Computed values

BaZrSe3 (Cmmm, no. 65) by MACE-MPA-0 (machine-learned potential) → formation energy per atom -1.6 eV atom⁻¹
SiN2 (Pa-3) by rev-vdW-DF2 (remark: doubtful: it includes the strain energy of another functional's geometry) → formation energy per atom -0.7 eV atom⁻¹
Ga2Te5 (C2/m, no. 12) by r2SCAN+D3(BJ) → formation energy per atom -0.3 eV atom⁻¹
PbSc2SnO6 (R3, no. 146) by r2SCAN+rVV10 → formation energy per atom -2.7 eV atom⁻¹